Computed values

When Li2TlBiI4Br2 in P1 is calculated with r²SCAN (remark: doubtful), the conduction-band effective mass is 0.62 m0.